Simulation summary

tetragonal Sn(100)/tetragonal FePt(001) was studied in r2SCAN+rVV10, where its work of separation equals 2.83 J/m², its shortest distance across equals 2.64 Å and its contact potential equals -0.50 eV.
In experiments on BAs (F-43m), the band gap is 1.82 eV (zincblende). Within r2SCAN+rVV10, BAs [F-43m] is found to have a theoretical band gap with spin-orbit coupling of 1.27 eV.
Within r2SCAN with HSE06 band edges, Ir on AlN(0001) (remark: this method failed its lab check) is found to have an electron barrier of 3.40 eV and a hole barrier of 2.21 eV.
Within r2SCAN+rVV10, P4/nmm LaOBr(001) on P4/mmm TiAl(110) (remark: this method missed its lab check) is found to have an electronic permittivity of the film along the normal of 4.27.
Within a dielectric-dependent hybrid + SOC, the β-Al0.75In0.25GaO3/β-(In0.125Ga0.875)2O3 interface on a (−201) β-Ga2O3 substrate is found to have an electron barrier from the first layer into the second of -0.560 eV, a theoretical first layer's gap of 5.527 eV and a theoretical second layer's gap of 4.871 eV.
Within r2SCAN+rVV10, the interface between Au(001) and rutile-type MgF2(110) (remark: this method failed a lab check: a work of adhesion's change between two substrates) is found to have a work of separation of 0.49 J/m², a work of adhesion (at most twice the metal's surface energy) of 0.49 J/m² and a contact angle of 131 degrees.
the Hg0.375Cd0.625S0.6875Te0.3125/In0.25Al0.75P0.25Sb0.75 interface on a (110) InAs substrate was studied in HSE06 + SOC (remark: this method failed a lab check: barrier for electrons), where its electron barrier from the first layer into the second equals 1.293 eV.
a cubic MgSe(100)/rhombohedral RbHoS2(10-11) junction was studied in r2SCAN+rVV10 with HSE06 band edges (remark: 4f levels left out), where its valence offset (film less substrate) equals 0.59 eV and its conduction offset (film less substrate) equals -0.03 eV.
Within r2SCAN+rVV10 with HSE06 band edges, 1L MoSSe (Se side down) on a Nb2CS2 electrode (remark: this method failed a lab check: a barrier's change between two contacts, against spectra) is found to have an electron barrier of 1.723 eV and a hole barrier of 0.224 eV.
orthorhombic AuSn4(001)/cubic RbBr(100) was studied in r2SCAN+rVV10, where its shortest distance across equals 3.43 Å and its interface dipole equals 0.70 eV.
Within a dielectric-dependent hybrid + SOC, the YScO3/YGa0.5Lu0.5O3 interface on a (001) Na0.5Ag0.5SbO3 substrate is found to have a theoretical first layer's gap of 6.891 eV and a theoretical second layer's gap of 6.827 eV.
I-42d ZnSiAs2(110) on F-43m GaAs(110) was studied in r2SCAN+rVV10 (remark: not checked against measurements), where its valence offset (film less substrate) equals -0.10 eV and its conduction offset (film less substrate) equals 0.31 eV.